First-principles data

compound & space group & functional & formation energy [eV per atom] \\
\hline
TlRe2O2F6 & C2/m & r2SCAN & -2.1 \\
La12Co6Ge & Im-3 & r2SCAN & -0.1 \\